Computed values

When a Ga atom (bonded to 4 O; 3.29 Å from the defect) at interstitial H (charge -1; as H on metal; nearest metals Zn at 1.7 Å, Ga at 1.9 Å, Ga at 2.5 Å, Ga at 2.8 Å and Zn at 3.1 Å) in amorphous 1:2:1 indium-gallium-zinc oxide is calculated with r²SCAN (remark: not checked against measurements; a learned potential made the glass; usually not the lowest form at this charge; includes a lasting rearrangement of the glass; without the cell's charged background, about 0.2 eV higher per unit of positive charge; with the core hole its sign may differ), the initial-state ΔBE(Ga 1s) vs. the Ga mean in the defect-free film is -0.09 eV and the change in the atom's initial-state Ga 1s binding energy on introducing the defect is 0.04 eV.
When a Ga atom (bonded to 4 O; 3.98 Å from the defect) at an O vacancy (charge +2; the missing O was bonded to 3 Ga; nearest metals Ga at 2.0 Å, Ga at 2.1 Å, Ga at 2.7 Å, Ga at 3.0 Å and Ga at 3.0 Å) in amorphous-phase Ga2O3 is calculated with r²SCAN (remark: not checked against measurements; a learned potential made the glass; without the cell's charged background, about 0.2 eV higher per unit of positive charge; with the core hole its sign may differ), the initial-state ΔBE(Ga 1s) vs. the Ga mean in the defect-free film is 0.05 eV and the change in the atom's initial-state Ga 1s binding energy on introducing the defect is 0.19 eV.
We ran r²SCAN on a Ga atom (bonded to 4 O; 3.15 Å from the defect) at an O vacancy (charge 0; the missing O was bonded to 1 In and 3 Ga; nearest metals In at 1.8 Å, Ga at 1.9 Å, Ga at 2.3 Å, Ga at 2.3 Å and Ga at 3.2 Å) in amorphous ternary oxide containing indium and gallium in a mole ratio of 1 to 2 (remark: not checked against measurements; a learned potential made the glass; with the core hole its sign may differ) and found that its initial-state ΔBE(Ga 1s) vs. the Ga mean in the defect-free film is 0.20 eV and its change in the atom's initial-state Ga 1s binding energy on introducing the defect is -0.24 eV.
We ran r²SCAN on a Ga atom (neighbours O at 1.83, 1.89, 1.91, 1.99 and 2.17 Å; nearest metal Zn at 2.86 Å) in amorphous 4:2:3 indium-gallium-zinc oxide (defect-free, melt-quenched sample 2) (remark: not checked against measurements; a learned potential made the glass) and found that its initial-state ΔBE(Ga 1s) vs. the Ga mean in the defect-free film is 0.10 eV.
When a Ga atom (neighbours O at 1.82, 1.87 and 1.88 Å; H at 1.56 Å; nearest metal Zn at 2.91 Å; 1.56 Å from the defect) at interstitial H (charge -1; as H on metal; nearest metals Ga at 1.6 Å, Zn at 2.1 Å, In at 3.1 Å, Zn at 3.2 Å and In at 3.3 Å) in amorphous In-Ga-Zn oxide (In:Ga:Zn = 3:1:2) is calculated with r²SCAN (remark: not checked against measurements; a learned potential made the glass; usually not the lowest form at this charge; includes a lasting rearrangement of the glass; without the cell's charged background, about 0.2 eV higher per unit of positive charge; with the core hole its sign may differ), the initial-state ΔBE(Ga 1s) vs. the Ga mean in the defect-free film is 0.01 eV and the change in the atom's initial-state Ga 1s binding energy on introducing the defect is -0.20 eV.
When a Ga atom (neighbours O at 1.83, 1.86 and 1.88 Å; H at 1.57 Å; nearest metal In at 3.05 Å; 1.57 Å from the defect) at an O vacancy holding one H (charge -1; as H on metal; the missing O was bonded to 1 In, 1 Ga and 1 Zn; nearest metals In at 1.7 Å, In at 2.0 Å, In at 2.3 Å, Zn at 2.3 Å and Zn at 3.7 Å) in amorphous In-Ga-Zn oxide (In:Ga:Zn = 5:1:6) is calculated with r²SCAN (remark: not checked against measurements; a learned potential made the glass; the structure isn't a minimum in HSE06; metals trap two of the electrons, and in HSE06 such forms are almost never as stable as charge +1; without the cell's charged background, about 0.2 eV higher per unit of positive charge; with the core hole its sign may differ), the initial-state ΔBE(Ga 1s) vs. the Ga mean in the defect-free film is 0.16 eV and the change in the atom's initial-state Ga 1s binding energy on introducing the defect is 0.28 eV.
We ran r²SCAN on a Ga atom (bonded to 4 O; 3.65 Å from the defect) at interstitial H (charge +1; as a hydroxyl; nearest metals Ga at 2.4 Å, Ga at 2.6 Å, In at 2.7 Å, Ga at 2.9 Å and Ga at 3.6 Å) in amorphous ternary oxide containing indium and gallium in a mole ratio of 1 to 5 (remark: not checked against measurements; a learned potential made the glass; without the cell's charged background, about 0.2 eV higher per unit of positive charge; with the core hole its sign may differ) and found that its initial-state ΔBE(Ga 1s) vs. the Ga mean in the defect-free film is 0.44 eV and its change in the atom's initial-state Ga 1s binding energy on introducing the defect is 0.09 eV.
When a Ga atom (with a share of the trapped electrons; neighbours O at 1.87, 1.94 and 2.11 Å; nearest metal Zn at 2.33 Å; 1.09 Å from the defect) at an O vacancy holding one H (charge -1; as H on metal; the missing O was bonded to 2 In and 1 Zn; nearest metals Ga at 1.1 Å, Zn at 1.8 Å, Zn at 2.0 Å, In at 3.3 Å and Zn at 3.4 Å) in amorphous 3:1:1 indium-gallium-zinc oxide is calculated with r²SCAN (remark: not checked against measurements; a learned potential made the glass; it may ionize in a larger cell; metals trap two of the electrons, and in HSE06 such forms are almost never as stable as charge +1; without the cell's charged background, about 0.2 eV higher per unit of positive charge; with the core hole its sign may differ), the initial-state ΔBE(Ga 1s) vs. the Ga mean in the defect-free film is 0.19 eV and the change in the atom's initial-state Ga 1s binding energy on introducing the defect is 0.23 eV.
When a Ga atom (bonded to 5 O; 2.94 Å from the defect) at interstitial H (charge +1; as a hydroxyl; nearest metals Ga at 2.5 Å, In at 2.6 Å, In at 2.7 Å, In at 2.9 Å and Ga at 2.9 Å) in amorphous-phase InGaZnO4 is calculated with r²SCAN (remark: not checked against measurements; a learned potential made the glass; includes a lasting rearrangement of the glass; without the cell's charged background, about 0.2 eV higher per unit of positive charge; with the core hole its sign may differ), the initial-state ΔBE(Ga 1s) vs. the Ga mean in the defect-free film is 0.02 eV and the change in the atom's initial-state Ga 1s binding energy on introducing the defect is 0.09 eV.
We ran r²SCAN on a Ga atom (bonded to 4 O; 3.90 Å from the defect) (the lower in shift of 2 such) at an O vacancy holding one H (charge -1; as H on metal; the missing O was bonded to 3 Ga; nearest metals Ga at 1.5 Å, Ga at 1.6 Å, Ga at 2.1 Å, Ga at 2.7 Å and Ga at 3.4 Å) in amorphous In-Ga-Zn oxide (In:Ga:Zn = 1:4:1) (remark: not checked against measurements; a learned potential made the glass; metals trap two of the electrons, and in HSE06 such forms are almost never as stable as charge +1; without the cell's charged background, about 0.2 eV higher per unit of positive charge; with the core hole its sign may differ) and found that its initial-state ΔBE(Ga 1s) vs. the Ga mean in the defect-free film is -0.08 eV and its change in the atom's initial-state Ga 1s binding energy on introducing the defect is 0.02 eV.
When a Ga atom (bonded to 4 O; 2.48 Å from the defect) at interstitial H (charge +1; as a hydroxyl; nearest metals Zn at 2.3 Å, Ga at 2.5 Å, Zn at 2.5 Å, In at 2.6 Å and Zn at 2.9 Å) in amorphous 1:1:4 indium-gallium-zinc oxide is calculated with r²SCAN (remark: not checked against measurements; a learned potential made the glass; includes a lasting rearrangement of the glass; without the cell's charged background, about 0.2 eV higher per unit of positive charge; with the core hole its sign may differ), the initial-state ΔBE(Ga 1s) vs. the Ga mean in the defect-free film is 0.17 eV and the change in the atom's initial-state Ga 1s binding energy on introducing the defect is 0.14 eV.
When a Ga atom (with a share of the trapped electrons; neighbours O at 1.87, 2.00, 2.04 and 2.08 Å; nearest metal In at 2.64 Å; 1.99 Å from the defect) at an O vacancy (charge 0; the missing O was bonded to 1 In and 2 Ga; nearest metals Ga at 2.0 Å, In at 2.0 Å, Ga at 2.7 Å, Ga at 3.2 Å and In at 3.5 Å) in amorphous ternary oxide containing indium and gallium in a mole ratio of 3 to 1 is calculated with r²SCAN (remark: not checked against measurements; a learned potential made the glass; with the core hole its sign may differ), the initial-state ΔBE(Ga 1s) vs. the Ga mean in the defect-free film is 0.17 eV and the change in the atom's initial-state Ga 1s binding energy on introducing the defect is 0.25 eV.